## Cs2Pd2PtSe4 (No. 69), under biaxial strain of +1.5% in the (010) plane, other dimensions fixed
r2SCAN results
calculated band gap Eg: 1.3 eV

## Mg2LaTaO6 (No. 148)
SevenNet-0 (machine-learned potential) results
C44: 61.00 GPa
ν (Hill average): 0.297
polycrystalline longitudinal elastic wave velocity vl: 6.316 km s⁻¹
S-wave velocity of the polycrystalline material: 3.393 km s⁻¹
Debye temperature from elastic constants: 477.9 K

## TiFe2Co2Au (No. 44)
PBEsol results
remark: doubtful
lowest zone-center optical phonon frequency (negative if imaginary): 132.7 1/cm

## ordered Ga2S2Te0.5Se0.5 (No. 44)
PBEsol results
static dielectric constant κ: 9

## HfZnNiAl (No. 216)
SevenNet-l3i5 (machine-learned potential) results
VRH shear modulus G: 14.95 GPa
modulus of elasticity (Hill average): 43.09 GPa
C11: 129.1 GPa
C12: 119.2 GPa
C44: 29.99 GPa
ν (Hill average): 0.441

## ordered HgSe0.25S0.5Te0.25 (No. 6)
r2SCAN results
highest zone-center phonon frequency of the computed cell: 244.4 1/cm
excess enthalpy over a mechanical mixture of Amm2 Hg4S3Te and Amm2 Hg4Se3Te: 4.266 meV/atom

## Au2AsPSe8 (No. 5)
AM05 results
remark: doubtful: the gap is so narrow that the bands may be inverted
electron effective mass m*: 0.60 mₑ

## chromium phosphide (CrP) (No. 109)
PBEsol results
lowest zone-center optical phonon frequency (negative if imaginary): 188.4 1/cm